Compound	Symmetry	Case	Theory	Remark	Ionization potential [eV]
trigonal InSbSe$_3$	P3m1	2D form, 1 layer	rVV10	doubtful	5.56